With vdW-DF2, we obtain for a N-for-Ge substitution in Si4GeC3 (space group P-43m) (1/4 substitution) (remark: doubtful: it includes the strain energy of another functional's geometry) a ΔE_sub of -4.03 eV.

Calculations on C substituting for N in alpha-LiH2N (space group I-4) (25% C) with r2SCAN yield a M_tot per cell of 1 μB and a largest local magnetic moment (spin contribution) of 0.418 μB.

With PBE+D3(BJ), we obtain for a freestanding sheet of ordered SnS1.5Se0.5 (space group Cm) (2-layer) a cleavage energy E_cl of 0.34 J/m2.

With PBE, we obtain for the (11-20) Li4AgCuSb2 surface (space group R3m) (9.2 Å thick film) a surface energy per unit area of 0.45 J/m2.

With r2SCAN, we obtain for the (110) rock-salt RbBr surface (14.5 Å thick film) an E_vac − E_CBM of 1.24 eV.

With HSE06@PBE, we obtain for the (11-20) surface of CsBiF6 (space group R-3) (12.0 Å film) a calculated E_gap of 5.37 eV.

Calculations on a freestanding sheet of ordered Sn0.5Ge0.5Se1.25S0.75 with PBE+D3+SOC (remark: doubtful) yield an ionization energy of 6.01 eV.

Calculations on RuPdGeSi (space group P21) with PET-MAD-S 1.6 (machine-learned potential) (remark: without LO-TO splitting) yield a highest Γ-point phonon frequency of 322 cm-1.